Computed values

| crystal | system | functional | remark | result |
|---|---|---|---|---|
| hydroxylated α-cristobalite SiO2(101) (single silanols, 4.9 OH/nm²) | Si atom (in SiH2; bonded to 2 H, and to O of the surface) of the adsorbed product of the step O-SiH2(NEt2)* + H → O-SiH2* + HNEt2 (earlier: SiH2(NEt2)2 binds at O-H and loses NEt2 as HNEt2), surface coverage 0.61 nm⁻² | HSE06 ΔSCF on r2SCAN+rVV10 geometries | its lab check passed, but had no case like this; the product may have lower forms | Si 2p3/2 BE (vs. E_vac of the adsorbate-free surface, one-point calibration to experiment) 107.69 eV; Si 2p3/2 CLS relative to the substrate component -1.00 eV |
| CoSi2(111) without adsorbates, its outer trilayer consisting of one Co plane between two Si planes | surface Si atom (bonded to 3 Co and 3 Si, and to F of the adsorbate; 0.1 Å above the adsorbate-free surface's top heavy atom) beside reacted hexafluorobutadiene (split into C4F5 (on Co and Si) and F (on Si)), surface coverage 0.91 nm⁻² | RPBE ΔSCF on r2SCAN+rVV10 geometries | its lab check passed, but had no case like this; other products may be lower | E_B(Si 2p3/2) (E_F = 0, calibrated to one experimental line) 99.89 eV; Si 2p3/2 CLS relative to the substrate component 0.40 eV |
| clean (100) surface of silicon with p(2×2) ordering of buckled dimers | surface Si atom (bonded to 3 Si, and to N of the adsorbate; 0.2 Å below the adsorbate-free surface's top heavy atom) beside intact adsorbed SiMe3(NMe2), surface coverage 0.85 nm⁻² | PBEsol ΔSCF on r2SCAN+rVV10 geometries | its lab check passed, but had no case like this | Si 2p3/2 BE (vs. E_vac of the adsorbate-free surface, one-point calibration to experiment) 105.10 eV; Si 2p3/2 CLS relative to the substrate component 0.76 eV |
| clean (010) face of orthorhombic NiSi (Pnma, shortest axis b) | surface Si atom (bonded to 4 Ni and Si, and to F of the adsorbate; 0.1 Å above the adsorbate-free surface's top heavy atom; one of 2 alike) beside intact adsorbed MoF6, surface coverage 0.89 nm⁻² | PBEsol ΔSCF on r2SCAN+rVV10 geometries | its lab check passed, but had no case like this; the thin slab distorts; the surface is metastable, as it has a lower form; partly dissociated, with a bond stretched by over 18%; at best metastable, as a reacted form is lower | E_B(Si 2p3/2) (E_F = 0, calibrated to one experimental line) 100.34 eV; Si 2p3/2 CLS relative to the substrate component 0.57 eV |
| bare β-Si3N4(0001) | Si atom (in C3H9Si; bonded to 3 C, and to N of the surface) of the adsorbed product of the step SiMe3(NMe2) → SiMe3* + NMe2*, coverage 0.67 per nm² | HSE06 ΔSCF on r2SCAN+rVV10 geometries | its lab check passed, but had no case like this; the surface is metastable, as it has a lower form; the product may have lower forms | Si 2p3/2 BE (vs. E_vac of the adsorbate-free surface, one-point calibration to experiment) 106.67 eV; Si 2p3/2 CLS relative to the substrate component -0.14 eV |